## (111)-oriented germanium in which every top surface atom carries one H atom, etch step (*Ge)GeH2Cl + H2O(g) → *GeH + GeH2Cl(OH)(g) (H2O breaking the last Ge-Ge back bond), 1.25 nm² cell
transition-state theory on RPBE//r2SCAN+rVV10 results
remark: r2SCAN+rVV10 missed its lab check on barriers
log10 reaction rate (s⁻¹ per free site, from gas, 1 Torr, 25 °C): -24.8
log10 reaction rate (s⁻¹ per free site, from gas, 1 Torr, 250 °C): -13.3
log10 reaction rate (s⁻¹ per free site, from gas, 1 Torr, 600 °C): -7.2

## initially bare anatase TiO2(001), after adsorbing 0.8 HBr per nm², 1.28 nm² cell
rev-vdW-DF2//r2SCAN+rVV10 results
remark: a rebuilt layer, which a real surface needn't reach; the starting surface has a lower form
E_vac(modified) − E_vac(unmodified), each relative to the potential deep in the slab: 0.52 eV

## Janus WSSe homobilayer with atomic sequence Se-W-S-S-W-Se and stacking sequence AbA BcB from bottom to top, at +4% biaxial strain, sites lettered from the bottom, anions in capitals
HSE06 on r2SCAN+rVV10 geometries results
remark: not checked against measurements
EVB(K) − E_(VB−1)(K): 72 meV
site-averaged interlayer electrostatic potential difference φ_upper − φ_lower: -67.5 mV

## monoclinic HfO2 (space group P21/c), W-vacancy pair (W_Hf–V_Hf), charge -3, spin 1/2, about C1 symmetry, nucleus: Hf with 7 O at 2.06 to 2.25 Å, 3.48 Å from the atom with the most spin
r2SCAN on HSE06 geometries results
net spin within the atom's Voronoi cell: 0.003 electrons

## adsorbate-free RuAl(110), ordered monolayer of the alkyne C10H18 (R-C≡CH → RCC* + ½ H2, R = octyl), 5.32 molecules per nm², 2 per cell
BEEF-vdW on rev-vdW-DF2 geometries results
remark: this kind of calculation missed its lab check; r2SCAN+rVV10's magnetism here may be an artefact; such changes were mostly too negative
WF shift vs. uncoated substrate: -1.19 eV

## Pd(111) with subsurface interstitial P, 1.7 P atoms/nm², most stable site 2.15 to 4.3 Å deep
RPBE on rescaled rev-vdW-DF2 geometries results
remark: the same calculation in rev-vdW-DF2 missed its lab check on pure metals
P absorption energy E_abs referenced to gas-phase PH3 − 3/2 H2 (negative values are exothermic): -1.14 eV
energy relative to adsorbed P: 0.39 eV

## clean Co(0001), C atom (bonded to 3 H and Ga; one of 2 alike) of intact adsorbed GaMe3, coverage 1.19 per nm²
RPBE ΔSCF on r2SCAN+rVV10 geometries results
remark: its lab check passed, but had no case like this; at best metastable, as a reacted form is lower
EB(C 1s) (EF = 0, calibrated to one experimental line): 282.95 eV

## zinc-blende-type ZnO alloyed with Na and Y at cation fractions of 4.17% and 4.17%, respectively, stress-free, one quasi-random Zn44Na2Y2O48 cell
LDA results
remark: the same calculation in HSE06 missed its lab check
computed electronic band gap (counting any defect levels): 0.6 eV

## diamond cubic Si (space group Fd-3m), Bi on Si's site next to Te on Si's site, charge +1
r²SCAN results
remark: such values missed their lab check; one k-point can split like atoms by about 0.3 eV; the frozen core may make Si's shifts 10 to 20% too large
ΔEB(Si 2p) relative to the perfect crystal (initial state, mean of 3 atoms 2.8 Å from the defect centre): 0.85 eV
ΔEB(Si 2p) w.r.t. perfect bulk (initial-state approx., 1 atom, 3.7 Å from defect center): 0.28 eV
ΔEB(Si 2p) relative to the perfect crystal (initial state, mean of 2 atoms 3.8 Å from the defect centre): 0.26 eV
ΔEB(Si 2p) relative to the perfect crystal (initial state, mean of 5 atoms 3.9 Å from the defect centre): 0.40 eV
ΔEB(Si 2p) relative to the perfect crystal (initial state, mean of 3 atoms 4.3 Å from the defect centre): 0.33 eV
ΔEB(Si 2p) relative to the perfect crystal (initial state, mean of 2 atoms 4.4 Å from the defect centre): 0.26 eV

## oxidation of the Si–H bond in the silicon cluster model Si(SiH3)F2–H by ClO⁻ in aqueous solution, 3 further explicit waters, etchant at 1 mol/L, multistep oxidation
ωB97M-V/SMD//B3LYP-D4 results
remark: this method missed its lab check
free energy of the pre-reaction complex with respect to the isolated reactants at 25 °C: 25.7 kJ mol⁻¹
free energy ΔG of the reaction intermediate referenced to infinitely separated reactants (adduct, 25 °C): -16.6 kJ mol⁻¹
ΔG‡_TS2 vs. infinitely separated reactants, H-O formation with Si-H and O-Cl scission, 25 °C: 40.2 kJ mol⁻¹
relative free energy of the product complex (PC) at 25 °C, with the sum of the isolated reactants set to zero: -420.1 kJ mol⁻¹

## amorphous InGaZnO_x (In/Ga/Zn molar ratio 5/1/3), O atom (of a hydroxyl; neighbours Ga at 1.97 Å (which has 4 O), In at 2.16 Å (5 O), Zn at 2.35 Å (5 O); H at 0.994 Å; 0.99 Å from the defect) at interstitial H (charge +1; as a hydroxyl; nearest metals Ga at 2.3 Å, In at 2.5 Å, Ga at 2.8 Å, In at 2.9 Å and Zn at 3.0 Å), 1 eV broadening, energy scale calibrated to ZnO's measured peak
LAK with a full core hole on r2SCAN geometries results
remark: such values missed their lab check; a learned potential made the glass; includes a lasting rearrangement of the glass
O K-edge onset energy (σ = 0.25 Mb): 533.86 eV
absorption-weighted mean photon energy ⟨E⟩ at the O K edge from 528 to 548 eV: 539.38 eV
oxygen K-edge absorption peak energy (1st of 2 peaks): 536.8 eV
energy position of oxygen K-edge XANES peak 2 of 2: 539.7 eV

## monoclinic (P21/c) HfO2 with K on 6.25% of the cation sites and compensating vacancies on 4.69% of the O sites, stress-free, one quasi-random Hf30K2O61 cell
r²SCAN results
remark: not checked against measurements
shortest lattice parameter of the pseudocubic cell: 5.112 Å
intermediate pseudocubic lattice parameter: 5.206 Å
max(apc, bpc, cpc): 5.316 Å

## F on O's site in amorphous InGaZnO4 of low density (5.53 g/cm³), at an O site originally bonded to Ga at 1.85 Å, Zn at 1.87 Å, Zn at 1.97 Å
HSE06 results
remark: a learned potential made the glass; not checked against measurements; one site in one model; may include the glass's own relaxation
Fermi level, counted upwards from the conduction band minimum, at which the ion takes two electrons and parts into a neutral O vacancy and a distant ion (charge +1): 0.81 eV

## hydrogenated amorphous SiCN with 21 atomic percent hydrogen (simulated as Si46N32C26H28), reaction Si-C + HCl → Si-Cl + H-C of one molecule with one Si-C bond, at one 1.96 Å bond picked for a low transition state and as typical, with the attacked Si bonded to 2 N and 2 C, and the leaving C to 1 H and 3 Si at angles of 106°, 114° and 120° to the bond
transition-state theory on r2SCAN+rVV10 results
remark: not checked against measurements; the glass is a bond-switching model; this glass's gap and easiest reactions may be those of defects; no tunnelling or back reaction
log10(k/s⁻¹) at 400 °C, with the molecule already next to the bond: 5.6
log10 of the reaction rate per bond in s⁻¹ at 400 °C, in equilibrium with the gas at 1 bar: 2.7
log10(k/s⁻¹) at 900 °C, with the molecule already next to the bond: 8.6
log10 of the reaction rate per bond in s⁻¹ at 900 °C, in equilibrium with the gas at 1 bar: 4.2

## amorphous In-Ga-Zn oxide (In:Ga:Zn = 2:1:3), O atom (bonded to 2 In, 1 Ga and 1 Zn; 2.84 Å from the defect) at an O vacancy holding one H (charge -1; as H on metal; the missing O was bonded to 3 In; nearest metals In at 2.1 Å, In at 2.6 Å, In at 2.6 Å, Ga at 2.6 Å and Ga at 3.1 Å)
r²SCAN results
remark: not checked against measurements; a learned potential made the glass; the structure isn't a minimum in HSE06; it may ionize in a larger cell; metals trap two of the electrons, and in HSE06 such forms are almost never as stable as charge +1; without the cell's charged background, about 0.2 eV higher per unit of positive charge; with the core hole its sign may differ
initial-state contribution to the O 1s binding energy shift from the average over O atoms in the defect-free film: -0.26 eV
defect-induced initial-state shift in the O 1s binding energy of the same atom: -0.01 eV

## the aqueous reaction H15FSi10 (SMILES F[SiH]1[SiH]2[SiH2][SiH]3[SiH2][SiH]([SiH2]2)[SiH2][SiH]1[SiH2]3) + HOCl → HCl + H15FOSi10 (SMILES F[SiH]1O[SiH]2[SiH2][SiH]3[SiH2][SiH]([SiH2]2)[SiH2][SiH]1[SiH2]3), undissociated molecules at 1 mol/L in pure water, no explicit solvent
DLPNO-CCSD(T)/CBS//B3LYP-D4 plus ωB97M-V/SMD solvation results
remark: checked against only a few measurements
Gibbs free energy change for the reaction at 25 °C: -415.4 kJ mol⁻¹

## a-In-Zn-O (cation ratio In:Zn = 1:5), Zn atom (bonded to 4 O; 3.25 Å from the defect) at interstitial H (charge -1; as H on metal; nearest metals Zn at 1.6 Å, Zn at 1.8 Å, Zn at 2.2 Å, Zn at 3.3 Å and Zn at 3.3 Å)
r²SCAN results
remark: not checked against measurements; a learned potential made the glass; usually not the lowest form at this charge; includes a lasting rearrangement of the glass; without the cell's charged background, about 0.2 eV higher per unit of positive charge; with the core hole its sign may differ
initial-state contribution to the Zn 1s binding energy shift from the average over Zn atoms in the defect-free film: -0.26 eV
defect-induced initial-state shift in the Zn 1s binding energy of the same atom: -0.14 eV

## Ir (space group Fm-3m), randomly placed Ge atoms on Ir sites, 12.0 per 100 lattice sites
r2SCAN on PBEsol geometries results
approximate Ir share of the projected DOS at the Fermi level: 98 %
approximate Ge share of the projected DOS at the Fermi level: 2 %

## borosilicate glass B-O scission by HF (aqueous, cluster model B(OH)2-OSi(OH)3), 6 further explicit waters, etchant at 1 mol/L, associative path
LC-ωPBE-D3(BJ)/SMD//B3LYP-D4 results
remark: this method missed its lab check; the change with temperature is unreliable
log10 of the Eyring rate constant per bond (s⁻¹) at 80 °C and 1 M etchant: 3.8

## SiO2(101) (α-cristobalite, 4.9 single silanols/nm²), band of the Hf-O stretch of O bonded to Hf and Si (mixed with the Si-O stretch of O bonded to Hf and Si; one mode per cell) at the reacting site after the step Hf-O-H* + SiH3(NiPr2) → Hf-O-SiH3* + HNiPr2 (earlier: HfCl4 binds at O-H and loses Cl as HCl, then H2O replaces the grafted group's Cl with OH, releasing HCl (three times)), 1.6 nm² cell
PBEsol results
remark: not checked against measurements; the product may have lower forms; less sure, as it couples to atoms that were held; rough, from few k-points
sum of the two in-plane components of the infrared intensity per cell: 13 km/mol

## C (space group Fd-3m), vacancy-H pair (V_C–H_i), net spin 2 μB at charge -1 and 1 μB at charge -2
DD-r2SCAN results
remark: from an extrapolated curve; such barriers missed their lab check, and real ones can be far lower
Eb,n (classical, CC diagram, q = -1 before capture): 1.35 eV

## splitting of surface-bound H2O into surface-bound OH and one hydrogen adatom on ruthenium (0001) precovered with methylcyclopentadienyl at an areal density of 1.9 nm⁻², 1.59 nm² cell
harmonic transition-state theory on optB88-vdW//rev-vdW-DF2 results
remark: the same calculation in rev-vdW-DF2 missed its lab check on clean surfaces' barriers
decadic logarithm of the forward rate coefficient in s⁻¹ at 200 °C: 7.2
decadic logarithm of the forward rate coefficient in s⁻¹ at 300 °C: 8.1
decadic logarithm of the forward rate coefficient in s⁻¹ at 400 °C: 8.8
common logarithm of the rate constant of the back reaction in s⁻¹ per site, at 300 °C and unit coverages: 2.5

## ZrN (space group Fm-3m), O trapped at a vacancy of N, O next to 6 Zr, including the vacancy's formation, O taken from O2 gas, removed N referred to the pure element
r²SCAN results
remark: not checked against measurements
E_sol (no ZPE): -1.41 eV
heat of solution with zero-point correction: -1.40 eV

## short-circuited Re(0001)/wurtzite Zn0.67Mg0.33O(0001)/Re(0001) capacitor, 8 cation planes thick, ordered alloy with zigzag chains of the rarer cation, hcp Re strained to fit the film, single domain, planes counted from the interface that the polarization points away from
r2SCAN+rVV10 results
remark: not checked against measurements; an interface reacted
mean net Bader charge on the cations of cation layer 7: 1.40 e
mean net Bader charge on the cations of cation layer 8: 1.19 e